{"formula": "SrMn₃O₄", "sg": "No. 65", "xc": "WC", "remark": "doubtful: it includes the strain energy of another functional's geometry", "formation energy [eV per atom]": -1.75}
{"formula": "β-oxygen", "case": "(0001)-plane biaxial strain: -1%", "xc": "rVV10", "remark": "doubtful", "hole mass (harmonic mean over directions) [m_e]": 3.983}
{"formula": "tungsten trisulfide", "sg": "No. 60", "case": "at p = 1 GPa", "xc": "TM", "hole mass (harmonic mean over directions) [m_e]": 2.094}
{"formula": "Mn₃CoIn₄", "sg": "No. 123", "case": "in the Mn₃CoSn₄ lattice", "xc": "rSCAN", "net magnetic moment [μB per atom]": 1.42}
{"formula": "zinc blende mercury sulfide", "case": "(001)-plane biaxial strain: -0.75%", "xc": "MACE-MPA-0 (machine-learned potential)", "energy relative to the unstrained cell [meV/atom]": 0.360, "mean in-plane stress, positive in tension [GPa]": -0.284}
{"formula": "Sr3Sc4O9", "sg": "R3", "xc": "rigid-ion Morse (force field)", "remark": "doubtful", "lowest optical phonon at the zone centre (negative if imaginary) [cm⁻¹]": 16.43}
{"formula": "La₄AsSe₂S", "sg": "No. 69", "xc": "SevenNet-l3i5 (machine-learned potential)", "remark": "without LO-TO splitting", "highest zone-center phonon frequency [cm⁻¹]": 225}
{"formula": "C₄H₁₆Cl₆N₂Pt", "sg": "No. 71", "case": "[100] axis strained uniaxially by -2.4%", "xc": "MACE-MPA-0+D3(BJ) (machine-learned potential)", "energy relative to the unstrained cell [meV/atom]": 0.516, "uniaxial stress, positive in tension [GPa]": -0.536}
{"formula": "SrAg₂SnS₄", "sg": "No. 23", "case": "[010] axis strained uniaxially by -2.4%", "xc": "HSE06", "lattice constant a [Å]": 6.929, "lattice constant b [Å]": 7.044, "lattice constant c [Å]": 7.899, "density [g/cm³]": 4.741, "mean distance to the nearest neighbour [Å]": 2.520, "shortest distance from Sr to its first shell of neighbours [Å]": 3.228}
{"formula": "Pd₃Au₃In₂", "sg": "No. 47", "case": "[001] axis strained uniaxially by -0.5%", "xc": "PBEsol", "remark": "doubtful: the k-mesh, or the interpolation on it, may be too coarse", "density of states within about 0.2 eV of the Fermi level [states/eV per atom]": 0.374}
{"formula": "ZrPtS3Se", "sg": "Pm", "xc": "r2SCAN+rVV10", "bulk modulus [GPa]": 39}
{"formula": "AgZnSeH", "sg": "No. 166", "xc": "PBEsol+D3(BJ)", "formation energy [eV per atom]": 0.02}
{"formula": "Fe10Si", "sg": "C2/m", "case": "no spin", "xc": "mBEEF", "remark": "doubtful: the cells may differ in a second way, such as a distortion that only some of them made, so their differences needn't come from the stated change", "density of states within about 0.4 eV of the Fermi level [states/eV per atom]": 1.350}
{"formula": "calcium metavanadate", "sg": "No. 12", "case": "[010] axis strained uniaxially by -1%", "xc": "PBEsol", "computed band gap [eV]": 2.81}
{"formula": "RbTe", "sg": "P-62m", "xc": "GLLB-SC", "hole mass (harmonic mean over directions) [m_e]": 1.630}
{"formula": "Ti5Mo4Al", "sg": "P4/mmm", "xc": "HSE12", "computed band gap [eV]": 0.00}